Computed values

| Compound | Space group | Case | Functional | Remark | Surface energy [J/m²] |
|---|---|---|---|---|---|
| Ag$_{2}$Cu$_{3}$In(010) surface | Cm, #8 | 4.6-Å-thick slab | PBEsol | - | 1.3 |
| Zr$_{2}$Ni$_{3}$Sn$_{2}$(11-20) surface | R3m, #160 | 10.9-Å-thick slab | PBEsol | - | 1.8 |
| MgNiSi | Pnma | (010) surface, 4.0 Å film | r2SCAN | - | 1.4 |
| Ni$_{2}$CuAl$_{2}$(11-20) surface | R3m, #160 | 6.7-Å-thick slab | EAM (force field) | - | 1.5 |
| ZrAg2In | P4mm | (110) surface, 4.5 Å film | r2SCAN | - | 1.1 |
| Y2IrSi | Amm2 | (010) surface, 8.3 Å film | HSE06 | doubtful: it includes the strain energy of another functional's geometry | 1.4 |
| CoPt$_{2}$(001) surface | Cmcm, #63 | 9.5-Å-thick slab | r2SCAN | doubtful: it includes the strain energy of another functional's geometry | 2.1 |
| SnSeTe | C2/m | (100) surface, 11.6 Å film | optB86b-vdW | doubtful: it includes the strain energy of another functional's geometry | 0.3 |
| V$_{2}$Pt(110) surface | I4/mmm, #139 | 9.3-Å-thick slab | PBEsol | - | 2.9 |
| Zr$_{2}$MoGe$_{2}$(100) surface | P4/mbm, #127 | 10.2-Å-thick slab | HSE06 | doubtful: it includes the strain energy of another functional's geometry | 2.5 |
| HfNiGe | P63mc | (10-10) surface, 14.0 Å film | r2SCAN | - | 2.4 |
| Y2Zr2O7 | C2/m | (010) surface, 14.1 Å film | r2SCAN | - | 1.3 |
| CoNi2B | Cmcm | (110) surface, 7.8 Å film | MACE-MPA-0 (machine-learned potential) | - | 2.7 |
| Zr$_{2}$Ti$_{3}$N$_{5}$(010) surface | Immm, #71 | 4.4-Å-thick slab | SG4 | doubtful: it includes the strain energy of another functional's geometry | 1.6 |
| SrMgAgAl$_{2}$(010) surface | Imm2, #44 | 9.0-Å-thick slab | PBEsol | - | 0.9 |
| Mg$_{6}$S$_{5}$Se(010) surface | C2/m, #12 | 5.5-Å-thick slab | r2SCAN | - | 1.2 |
| NbNiSi(100) surface | Pnma, #62 | 9.3-Å-thick slab | r2SCAN | - | 3.0 |
| PtNi$_{2}$Cu$_{3}$(010) surface | Cm, #8 | 3.9-Å-thick slab | HSE06 | doubtful: it includes the strain energy of another functional's geometry | 1.3 |
| Sr$_{4}$AuGa(101) surface | P4/mmm, #123 | 11.1-Å-thick slab | r2SCAN | doubtful: it includes the strain energy of another functional's geometry | 0.7 |
| Au$_{2}$In(100) surface | Cmc2$_{1}$, #36 | 6.6-Å-thick slab | HSE06 | doubtful: it includes the strain energy of another functional's geometry | 0.8 |
| TiNb$_{2}$Ru$_{3}$(110) surface | P4/mmm, #123 | 6.4-Å-thick slab | PET-MAD-S 1.6 (machine-learned potential) | - | 2.4 |
| MgZn$_{3}$O$_{4}$(100) surface | Cmcm, #63 | 7.8-Å-thick slab | r²SCAN+rVV10 | - | 3.2 |
| CuIn$_{2}$Sb$_{2}$(001) surface | P2$_{1}$/c, #14 | 5.6-Å-thick slab | PBEsol | - | 0.4 |
| ScNiCu(100) surface | Cmcm, #63 | 3.9-Å-thick slab | HSE06 | doubtful: it includes the strain energy of another functional's geometry | 1.6 |